## MgLa2SiSe6 (No. 148)
DFT-LDA results
heat of formation: -1.27 eV/atom

## V3Ga (vanadium-gallium) (No. 194)
HSE results
heat of formation: -0.18 eV/atom

## Zr2NbS3Te3 (No. 156)
HSE06+D3(BJ) results
remark: doubtful: it includes the strain energy of another functional's geometry
heat of formation: -1.17 eV/atom

## Ag2InGaS4 (No. 121)
MACE-MPA-0 (machine-learned potential) results
heat of formation: -0.47 eV/atom

## FeCo3Al2 (No. 123)
MACE-MPA-0 (machine-learned potential) results
heat of formation: -0.41 eV/atom

## KTlCl2 (No. 166)
HSE results
heat of formation: -1.56 eV/atom

## Li8Sn (I4/mmm)
r²SCAN results
heat of formation: -0.18 eV/atom

## Ca2LaAuTe4 (No. 10)
HSE results
remark: doubtful: it includes the strain energy of another functional's geometry
heat of formation: -1.36 eV/atom

## RuCuCo (No. 25)
DFT-LDA results
remark: doubtful: it includes the strain energy of another functional's geometry
heat of formation: 0.26 eV/atom

## Ca5Au4Ga (No. 123)
rSCAN results
remark: doubtful: it includes the strain energy of another functional's geometry
heat of formation: -0.74 eV/atom

## Pb3Zn3S4Te2 (P3m1)
r²SCAN results
heat of formation: -0.55 eV/atom

## Li5HF4 (No. 12)
GGA-PBEsol results
heat of formation: -2.45 eV/atom